First-principles data

When PdNi3Ge2Si2 [Pm] ((001) plane strained biaxially by -1%) is calculated with PBE, the a-axis length is 5.513 Å, the length of lattice vector b is 3.291 Å, the lattice parameter c is 5.984 Å, the density ρ is 7.402 g/cm^3, the average nearest-neighbour interatomic distance is 2.363 Å and the minimum distance from Si to its nearest neighbors is 2.326 Å.

We ran PBEsol on hcp Cu [P63/mmc] (+1% biaxial strain in the (11-20) plane) and found that its a-axis length is 2.520 Å, its lattice parameter c is 4.178 Å, its density ρ is 9.267 g/cm^3, its average nearest-neighbour interatomic distance is 2.486 Å, its minimum distance from Cu to its nearest neighbors is 2.486 Å and its longest Cu bond length in the first coordination shell is 2.545 Å. Measurements on unstrained Cu (fcc, Fm-3m) find a density of 8.93 g/cm³.

When HfCl3 [P63/mcm] (at 2 GPa) is calculated with r²SCAN+D3(BJ), the a-axis length is 6.072 Å, the lattice parameter c is 5.845 Å, the density ρ is 5.070 g/cm^3, the average nearest-neighbour interatomic distance is 2.498 Å, the minimum distance from Cl to its nearest neighbors is 2.498 Å and the longest Cl bond length in the first coordination shell is 2.498 Å.

When lithium vanadium oxide (Li8VO6) [R-3] ((0001) plane strained biaxially by +2%) is calculated with PBE, the a-axis length is 5.475 Å, the lattice parameter c is 14.78 Å, the density ρ is 2.628 g/cm^3, the average nearest-neighbour interatomic distance is 1.951 Å, the minimum distance from Li to its nearest neighbors is 1.916 Å and the longest Li bond length in the first coordination shell is 2.510 Å.